Calculated properties

| formula | symmetry | system | theory | remark | result | experiment |
|---|---|---|---|---|---|---|
| layered perovskite strontium orthotitanate | - | +1.5% shear, axes [001] and [110] | PET-OMat-S (machine-learned potential) | - | energy relative to the unstrained cell 0.710 meV/atom; shear stress 1.077 GPa | - |
| Ba3Rh6ZnCd2 | C2/m | - | DFT (r2SCAN) | - | mean distance from Zn to its 6 nearest neighbours 2.593 Å; mean distance from Cd to its 6 nearest neighbours 2.684 Å | - |
| ZrSSe | P-3m1 | - | HSE06+D3(BJ) | - | formation energy -1.70 eV per atom | - |
| InAgPdCo | Pmmm | +4.5% shear, axes [001] and [010] | CHGNet 0.3.0 (machine-learned potential) | doubtful: it relaxed to a cell whose proportions differ from the given one's by over 8% | energy relative to the unstrained cell 4.677 meV/atom; shear stress 1.956 GPa | - |
| Zn₂Sr₃P₄ | C2/m | - | DFT (PBEsol) | - | bulk modulus 59 GPa | - |
| CaGe₂Br₆ | R-3m | - | rVV10 | - | mean electron effective mass 0.39 electron masses | - |
| lanthanum niobate | Cmc2₁ | - | r2SCAN+D3(BJ)-ATM | - | mean electronic relative permittivity 5.007; long-wavelength refractive index (mean over directions) 2.238 | LaNbO4 (fergusonite, C2/c): refractive index = 2.187 (single crystal, greatest principal value) |
| MnV₃Hf₂ | R-3m | - | optPBE-vdW | without LO-TO splitting | highest zone-center phonon frequency 316 cm⁻¹ | - |